Task: estimate the rVV10 result for As$_\text{S}$ in InHS (P$\bar{1}$, no. 2) (1 of 8 replaced).
Answer: substitution energy 2.00 eV

Task: estimate the r2SCAN+SOC result for Zr$_\text{Hf}$ in HfPd$_{2}$Ag (P4/mmm, no. 123) (1 of 8 replaced) (remark: doubtful: it includes the strain energy of another functional's geometry).
Answer: substitution energy 0.12 eV

Q: What does r2SCAN meta-GGA give for Ba$_\text{Sr}$ in Sr$_{3}$Rh$_{2}$Zn (R$\bar{3}$c, no. 167) (1 of 12 replaced)?
A: The substitution energy is 0.00 eV.

Task: estimate the r2SCAN+D3(BJ)-ATM result for Si$_\text{As}$ (site 1 of 2) in Al$_{3}$PAs$_{2}$ (P6$_{3}$mc, no. 186) (1 of 16 replaced) (remark: doubtful).
Answer: substitution energy 2.43 eV